Calculated properties

Within r²SCAN+rVV10, Pd3ThSe4 (space group Pm-3n) is found to have a net moment of 0.00 μB/atom.